First-principles data

crystal & case & method & remark & result \\
\hline
amorphous InGaZnO4 of low density (5.24 g/cm³) & O atom (neighbours Zn at 2.03 Å (which has 4 O), Zn at 2.05 Å (4 O), In at 2.16 Å (5 O), In at 2.26 Å (5 O); 2.39 Å from the defect) at interstitial H (charge 0; as H on metal; nearest metals Zn at 1.7 Å, Zn at 1.8 Å, In at 3.0 Å, Zn at 3.1 Å and Ga at 3.5 Å) & LAK on r2SCAN geometries & a learned potential made the glass; the structure isn't a minimum in HSE06; this form is never the stable one in HSE06 & s-projected atomic spin population (PAW sphere) 0.005 electrons; p-orbital spin population in the atom's PAW sphere 0.127 electrons \\
amorphous Ga₂O₃ (a-Ga₂O₃) & O atom (neighbours Ga at 1.90 Å (which has 5 O), Ga at 2.00 Å (5 O), Ga at 2.09 Å (5 O), Ga at 2.16 Å (4 O); 2.52 Å from the defect) at an O vacancy holding one H (charge 0; as H on metal; the missing O was bonded to 3 Ga; nearest metals Ga at 1.9 Å, Ga at 2.0 Å, Ga at 2.4 Å, Ga at 3.4 Å and Ga at 3.6 Å) & LAK on r2SCAN geometries & a learned potential made the glass; it may ionize in a larger cell; this form is never the stable one in HSE06 & s-projected atomic spin population (PAW sphere) 0.008 electrons; p-orbital spin population in the atom's PAW sphere 0.043 electrons \\
amorphous In-Ga-Zn oxide (In:Ga:Zn = 1:1:2) & O atom (neighbours Ga at 1.85 Å (which has 3 O), Ga at 1.86 Å (4 O), Zn at 1.97 Å (4 O); 3.17 Å from the defect) at an O vacancy (charge +1; the missing O was bonded to 1 Ga and 2 Zn; nearest metals Ga at 1.9 Å, Zn at 2.1 Å, Zn at 2.5 Å, Zn at 3.2 Å and Ga at 3.3 Å) & LAK on r2SCAN geometries & a learned potential made the glass; this form is never the stable one in HSE06 & s-projected atomic spin population (PAW sphere) 0.005 electrons; p-orbital spin population in the atom's PAW sphere 0.056 electrons \\
amorphous In-Zn oxide (In:Zn = 1:1) & O atom (neighbours Zn at 1.93 Å (which has 4 O), Zn at 1.94 Å (4 O), Zn at 1.97 Å (4 O), Zn at 1.98 Å (5 O); 2.41 Å from the defect) at interstitial H (charge 0; as H on metal; nearest metals Zn at 1.8 Å, Zn at 1.8 Å, In at 3.6 Å, In at 3.6 Å and Zn at 3.6 Å) & DFT (r2SCAN) & a learned potential made the glass; this form is never the stable one in HSE06 & s-projected atomic spin population (PAW sphere) 0.006 electrons; p-orbital spin population in the atom's PAW sphere 0.131 electrons \\
In-Ga-Zn oxide (amorphous, 1:3:6 metal atomic ratio) & Zn atom (neighbours O at 1.87, 1.96, 2.01 and 2.08 Å; nearest metal Zn at 2.93 Å; 3.71 Å from the defect) at interstitial H (charge 0; as H on metal; nearest metals Zn at 1.7 Å, Zn at 1.7 Å, Zn at 2.8 Å, Zn at 3.0 Å and Zn at 3.1 Å) & DFT (r2SCAN) & a learned potential made the glass; the structure isn't a minimum in HSE06; this form is never the stable one in HSE06 & s-projected atomic spin population (PAW sphere) -0.002 electrons; p-orbital spin population in the atom's PAW sphere -0.002 electrons; d spin density integrated over the atom's PAW sphere 0.005 electrons \\
amorphous In-Ga-Zn oxide (In:Ga:Zn = 1:4:1) & In atom (neighbours O at 2.11, 2.12 and 2.16 Å; nearest metal Ga at 3.35 Å; 1.6 Å from the defect) with the most spin in its sphere at an O vacancy (charge +1; the missing O was bonded to 1 In and 2 Ga; nearest metals In at 1.6 Å, Ga at 2.6 Å, Ga at 3.1 Å, Zn at 3.3 Å and Ga at 3.4 Å) & LAK on r2SCAN geometries & a learned potential made the glass; this form is never the stable one in HSE06 & s-projected atomic spin population (PAW sphere) 0.225 electrons; p-orbital spin population in the atom's PAW sphere 0.093 electrons; d spin density integrated over the atom's PAW sphere -0.006 electrons \\
amorphous gallium zinc oxide with an atomic Ga:Zn ratio of 1:5 & O atom (neighbours Ga at 1.91 Å (which has 3 O), Zn at 2.02 Å (4 O), Zn at 2.03 Å (4 O), Zn at 2.05 Å (4 O); 3.2 Å from the defect) at an O vacancy (charge +1; the missing O was bonded to 2 Ga and 1 Zn; nearest metals Ga at 1.6 Å, Zn at 1.8 Å, Ga at 2.1 Å, Zn at 3.4 Å and Zn at 3.4 Å) & HSE06 on r2SCAN geometries & a learned potential made the glass; this form is never the stable one in HSE06 & s-projected atomic spin population (PAW sphere) 0.005 electrons; p-orbital spin population in the atom's PAW sphere 0.059 electrons \\
amorphous indium gallium oxide with an atomic In:Ga ratio of 1:5 & O atom (neighbours Ga at 1.84 Å (which has 4 O), Ga at 1.89 Å (3 O), Ga at 2.13 Å (4 O); 2.36 Å from the defect) at an O vacancy holding one H (charge 0; as H on metal; the missing O was bonded to 3 Ga; nearest metals Ga at 1.6 Å, Ga at 1.9 Å, Ga at 2.3 Å, Ga at 3.4 Å and Ga at 3.6 Å) & HSE06 on r2SCAN geometries & a learned potential made the glass; this form is never the stable one in HSE06 & s-projected atomic spin population (PAW sphere) 0.005 electrons; p-orbital spin population in the atom's PAW sphere 0.055 electrons \\
In-Ga-Zn oxide (amorphous, 3:1:2 metal atomic ratio) & In atom (neighbours O at 2.02, 2.05, 2.14, 2.25, 2.43 and 2.46 Å; nearest metal Ga at 3.09 Å; 3.33 Å from the defect) at interstitial H (charge 0; as H on metal; nearest metals Zn at 1.7 Å, Zn at 1.9 Å, Zn at 2.7 Å, In at 3.0 Å and Zn at 3.1 Å) & DFT (r2SCAN) & a learned potential made the glass; the structure isn't a minimum in HSE06; this form is never the stable one in HSE06 & s-projected atomic spin population (PAW sphere) -0.001 electrons; p-orbital spin population in the atom's PAW sphere -0.001 electrons; d spin density integrated over the atom's PAW sphere 0.000 electrons \\
amorphous In-Ga-Zn oxide (In:Ga:Zn = 5:1:6) & O atom (neighbours Zn at 1.98 Å (which has 4 O), Zn at 2.00 Å (4 O), In at 2.14 Å (4 O), In at 2.23 Å (6 O); 3.18 Å from the defect) at an O vacancy (charge +1; the missing O was bonded to 2 In and 2 Zn; nearest metals In at 1.7 Å, In at 2.1 Å, Zn at 2.4 Å, Zn at 2.7 Å and Zn at 2.9 Å) & DFT (r2SCAN) & a learned potential made the glass; it may ionize in a larger cell; this form is never the stable one in HSE06 & s-projected atomic spin population (PAW sphere) 0.005 electrons; p-orbital spin population in the atom's PAW sphere 0.060 electrons \\
amorphous In-Ga-Zn oxide (In:Ga:Zn = 1:2:1) & In atom (neighbours O at 2.10, 2.10, 2.11, 2.16 and 2.28 Å; nearest metal Zn at 2.91 Å; 2.39 Å from the defect) at an O vacancy (charge +1; the missing O was bonded to 1 In, 2 Ga and 1 Zn; nearest metals Ga at 1.8 Å, In at 2.4 Å, Ga at 2.4 Å, Zn at 2.4 Å and Ga at 3.5 Å) & HSE06 on r2SCAN geometries & a learned potential made the glass; this form is never the stable one in HSE06 & s-projected atomic spin population (PAW sphere) 0.005 electrons; p-orbital spin population in the atom's PAW sphere 0.004 electrons; d spin density integrated over the atom's PAW sphere 0.004 electrons \\
amorphous In-Ga-Zn oxide (In:Ga:Zn = 2:1:2) & O atom (neighbours Ga at 1.81 Å (which has 5 O), Ga at 1.83 Å (3 O), Zn at 2.04 Å (5 O); 2.73 Å from the defect) at an O vacancy (charge +1; the missing O was bonded to 1 In and 2 Ga; nearest metals Ga at 1.6 Å, Ga at 2.0 Å, In at 2.5 Å, Zn at 3.4 Å and Zn at 3.5 Å) & LAK on r2SCAN geometries & a learned potential made the glass; the structure isn't a minimum in HSE06; it may ionize in a larger cell; this form is never the stable one in HSE06 & s-projected atomic spin population (PAW sphere) 0.006 electrons; p-orbital spin population in the atom's PAW sphere 0.054 electrons \\
amorphous indium zinc oxide with an atomic In:Zn ratio of 1:5 & Zn atom (neighbours O at 1.97, 2.02, 2.03 and 2.10 Å; H at 1.67 Å; nearest metal Zn at 2.73 Å; 1.67 Å from the defect) at interstitial H (charge 0; as H on metal; nearest metals Zn at 1.7 Å, Zn at 1.7 Å, Zn at 2.5 Å, Zn at 2.9 Å and Zn at 3.0 Å) & HSE06 on r2SCAN geometries & a learned potential made the glass; the structure isn't a minimum in HSE06; this form is never the stable one in HSE06 & s-projected atomic spin population (PAW sphere) -0.009 electrons; p-orbital spin population in the atom's PAW sphere 0.017 electrons; d spin density integrated over the atom's PAW sphere 0.068 electrons \\
amorphous gallium zinc oxide with an atomic Ga:Zn ratio of 1:2 & O atom (neighbours Ga at 1.84 Å (which has 4 O), Zn at 1.96 Å (4 O), Zn at 2.01 Å (4 O); H at 2.17 Å; 2.17 Å from the defect) at interstitial H (charge 0; as H on metal; nearest metals Zn at 1.8 Å, Zn at 2.3 Å, Zn at 2.4 Å, Ga at 2.7 Å and Ga at 2.8 Å) & DFT (r2SCAN) & a learned potential made the glass; the structure isn't a minimum in HSE06; this form is never the stable one in HSE06 & s-projected atomic spin population (PAW sphere) 0.008 electrons; p-orbital spin population in the atom's PAW sphere 0.170 electrons \\
amorphous In-Zn oxide (In:Zn = 5:1) & O atom (neighbours In at 2.19 Å (which has 5 O), In at 2.19 Å (6 O), In at 2.23 Å (4 O), In at 2.38 Å (6 O); 2.92 Å from the defect) at an O vacancy (charge +1; the missing O was bonded to 4 In; nearest metals In at 1.9 Å, In at 2.1 Å, In at 2.4 Å, In at 2.9 Å and In at 3.7 Å) & HSE06 on r2SCAN geometries & a learned potential made the glass; it may ionize in a larger cell; this form is never the stable one in HSE06 & s-projected atomic spin population (PAW sphere) 0.010 electrons; p-orbital spin population in the atom's PAW sphere 0.061 electrons \\
In-Ga-Zn oxide (amorphous, 1:3:2 metal atomic ratio) & O atom (neighbours Ga at 1.82 Å (which has 3 O), Ga at 1.86 Å (4 O), Zn at 1.90 Å (4 O); 3.04 Å from the defect) at an O vacancy (charge +1; the missing O was bonded to 2 Ga and 1 Zn; nearest metals Ga at 1.9 Å, Ga at 1.9 Å, Zn at 2.8 Å, Ga at 3.2 Å and Ga at 3.3 Å) & DFT (r2SCAN) & a learned potential made the glass; this form is never the stable one in HSE06 & s-projected atomic spin population (PAW sphere) 0.003 electrons; p-orbital spin population in the atom's PAW sphere 0.060 electrons \\
amorphous gallium zinc oxide with an atomic Ga:Zn ratio of 1:1 & O atom (neighbours Ga at 1.89 Å (which has 4 O), Zn at 2.02 Å (3 O), Ga at 2.04 Å (4 O), Zn at 2.19 Å (4 O); 2.15 Å from the defect) at an O vacancy (charge +1; the missing O was bonded to 1 Ga and 2 Zn; nearest metals Ga at 1.6 Å, Zn at 1.9 Å, Zn at 1.9 Å, Zn at 3.4 Å and Zn at 3.5 Å) & DFT (r2SCAN) & a learned potential made the glass; this form is never the stable one in HSE06 & s-projected atomic spin population (PAW sphere) 0.008 electrons; p-orbital spin population in the atom's PAW sphere 0.042 electrons \\
amorphous indium zinc oxide with an atomic In:Zn ratio of 1:2 & In atom (neighbours O at 2.06, 2.08, 2.15, 2.18 and 2.40 Å; nearest metal Zn at 3.03 Å; 3.04 Å from the defect) at interstitial H (charge 0; as H on metal; nearest metals Zn at 2.2 Å, In at 2.5 Å, In at 2.6 Å, In at 2.9 Å and Zn at 3.0 Å) & LAK on r2SCAN geometries & a learned potential made the glass; the structure isn't a minimum in HSE06; this form is never the stable one in HSE06 & s-projected atomic spin population (PAW sphere) -0.002 electrons; p-orbital spin population in the atom's PAW sphere -0.002 electrons; d spin density integrated over the atom's PAW sphere 0.000 electrons \\